Calculated properties

Formula  Symmetry  System  Method  Remark  Common logarithm of the vacancy content per matrix atom that puts half of the Br in Br–vacancy complexes at 100 °C  Common logarithm of the vacancy content per matrix atom that puts half of the Br in Br–vacancy complexes at 400 °C  Common logarithm of the vacancy content per matrix atom that puts half of the Br in Br–vacancy complexes at 800 °C
Al3Ti  I4/mmm  Br trapped at a vacancy of Al, the lowest of the inequivalent Al sites  r2SCAN+rVV10 on rescaled r2SCAN geometries  not checked against measurements  -71.6  -39.5  -24.6
Co  Fm-3m  Br trapped at a vacancy, ferromagnetic  PBEsol on rescaled RPBE geometries  not checked against measurements; the small cell strains the interstitial, raising its energy  -72.7  -40.3  -25.1
CoSi  P2_13  Br trapped at a vacancy of Si  r2SCAN  not checked against measurements; the small cell strains the interstitial, raising its energy  -111.0  -61.6  -38.6